First-principles data

Compound & Symmetry & Case & Method & Remark & Result \\
\hline
BaCuP & P63/mmc & - & AM05 & - & density of states N(E) averaged over approximately E$_F$ ± 0.2 eV 0.163 states/eV per atom \\
KMgCuS$_2$ & P2/c, No. 13 & +1.5% shear, axes [001] and [010] & DFT (PBEsol) & without LO-TO splitting & highest Γ-point phonon frequency 420 cm⁻¹ \\
MgTa$_2$Ti & P4/mmm, No. 123 & - & hybrid DFT (HSE06) & - & minimum optical phonon frequency ω$_{min}$ at the Γ point (imaginary modes negative) 68.24 cm⁻¹ \\
RuPt & P4/nmm, No. 129 & - & HSE12 & - & theoretical bandgap 0.00 eV \\
CGe$_3$Si & Imm2, No. 44 & - & DFT (r2SCAN) & - & minimum optical phonon frequency ω$_{min}$ at the Γ point (imaginary modes negative) 72.25 cm⁻¹ \\
Ge5SiN8 & F-43m & -1.5% biaxial strain in the (111) plane & DFT (r2SCAN) & - & strain energy 9.362 meV/atom; average in-plane normal stress (+ tensile, − compressive) -10.71 GPa \\
Cd2Zn2SSe3 & P3m1 & - & DFT (PBEsol) & - & Debye temperature (elastic) 225.0 K \\
CsRb$_2$NbSe$_3$Te & Cm, No. 8 & - & HISS & - & theoretical bandgap 2.93 eV \\